DFT results

formula & symmetry & theory & remark & result \\
\hline
Bi$_4$Pb$_5$Ge$_2$Te$_{13}$ & P-1 & r2SCAN+rVV10 & - & theoretical VBM–CBM gap 0.76 eV \\
Sr2Eu(PO4)2 & R-3m & r2SCAN+rVV10 & the magnetic order is undecided & maximum on-site magnetic moment 6.80 μ_B; net magnetization 0.50 T; energy gain of the FM state over the most stable alternative spin configuration 0.0 meV per magnetic atom \\
TaTi$_2$ & P6/mmm & DFT-r2SCAN & - & atomic volume 17.7 Å³ per atom \\
RhNbGe & P-62m & r2SCAN+rVV10 & - & atomic volume 15.3 Å³ per atom \\